r2SCAN+rVV10 predicts that zinc oxide (10-10) with a NdRhO3(100) overlayer has a work of separation of 1.86 J/m², a shortest distance across of 1.94 Å and an interface dipole of -0.224 eV.
r2SCAN+rVV10 gives Mg3Nb6O11(10-10) with a RbSmS2(0001) overlayer a work of separation of 0.389 J/m², a shortest distance across of 2.78 Å and an interface dipole of -1.56 eV.
r2SCAN+rVV10 with HSE06 band edges gives the TiRu(110)/AlInAs2(100) [zincblende (110)] contact (remark: this method failed a lab check: a barrier's change between two metals on one substrate) an electron barrier of 0.264 eV and a hole barrier of 1.13 eV.
r²SCAN predicts that Zr3Co [Cmcm] has a bulk modulus of 99 GPa.
r2SCAN+rVV10 gives hexagonal molybdenum disulfide (0001) with a VIr3(111) overlayer a shortest distance across of 2.34 Å and an interface dipole of 0.584 eV.
HSE06 with r2SCAN's spin-orbit shift predicts that a bilayer with MoTeSe on top of MoTeS has a calculated lower sheet's gap of 1.49 eV and a calculated upper sheet's gap of 1.59 eV.
r2SCAN+rVV10 predicts that barium stannate (100) with a BaAgP(10-10) overlayer has a work of separation of 1.27 J/m², a shortest distance across of 2.55 Å and an interface dipole of -0.0222 eV.
r2SCAN+rVV10 gives single-layer germanium monosulfide contacted by iridium oxide (110) (remark: the sheet didn't stay whole) a unrelaxed work of separation of 2.91 J/m², a spacing of 1.34 Å, a work function of the contact of 5.98 eV and a change of vacuum level on adding the sheet of -1.24 eV.
r2SCAN+rVV10 with HSE06 band edges predicts that Ba2ZrO4(001)/tin telluride (100) has a valence offset (film less substrate) of -2.37 eV and a conduction offset (film less substrate) of 1.98 eV.
r2SCAN+rVV10 predicts that Pnma P2O5(100) on Fd-3m Ge(110) has a work of separation of 0.232 J/m², a shortest distance across of 2.59 Å and an interface dipole of 0.00508 eV.
r2SCAN+rVV10 with HSE06 band edges predicts that SrFI on MoSe2 (remark: this method failed a lab check: barrier for holes) has a hole barrier from the lower sheet into the upper of 1.62 eV.
HSE06 with r2SCAN's spin-orbit shift gives a bilayer with cadmium iodide on top of bismuth tellurochloride a calculated lower sheet's gap of 1.54 eV and a calculated upper sheet's gap of 3.12 eV.
r2SCAN+rVV10 predicts that I41/amd WB(001) on F-43m InSb(110) has a shortest distance across of 2.52 Å and an interface dipole of 0.0470 eV.
HSE06+SOC predicts that the germanium/Al0.9375Ga0.0625As0.5P0.375Sb0.125 interface (substrate: Ge(110)) has a hole barrier from the first layer into the second of 0.981 eV, a calculated first layer's gap of 0.716 eV and a calculated second layer's gap of 1.63 eV.
r2SCAN+rVV10 gives AlInAs2(100) [zincblende (110)] with a BaCu2S2(001) overlayer a work of separation of 1.34 J/m², a shortest distance across of 2.23 Å and an interface dipole of 0.419 eV.
HSE06+SOC gives the Al0.75Ga0.25P0.25Sb0.75/gallium antimonide interface (substrate: GaSb(001)) an electron barrier from the first layer into the second of -0.142 eV, a hole barrier from the first layer into the second of -0.390 eV, a calculated first layer's gap of 1.12 eV and a calculated second layer's gap of 0.589 eV.